Computed values

We ran band alignment (HSE06, as a correction to r2SCAN+rVV10) on N₂H₈ThW₆S₂₀Br₁₄(-1 1 1) surface (space group P-1, no. 2) and found that its min(HER margin, OER margin) at pH = 7 (HSE06, most stable surface) is 0.57 eV.

We ran band alignment (HSE06, as a correction to r2SCAN+rVV10) on the (101) surface of Ba2CdTeO6 (space group I4/m) (against: water) and found that its min(HER margin, OER margin) at pH = 7 (HSE06, most stable surface) is 0.15 eV.

We ran band alignment (HSE06, as a correction to r2SCAN+rVV10) on CdLi₂SiSe₄(0 0 1) surface (space group I-42m, no. 121) (against: water) (remark: about 0.7 eV more on a face of like energy) and found that its min(HER margin, OER margin) at pH = 7 (HSE06, most stable surface) is -0.07 eV.

When the (0001) surface of WSeS (space group P-3m1) is calculated with band alignment (HSE06, as a correction to r2SCAN+rVV10) (remark: about 0.4 eV less on a face of like energy), the min(HER margin, OER margin) at pH = 7 (HSE06, most stable surface) is -0.24 eV.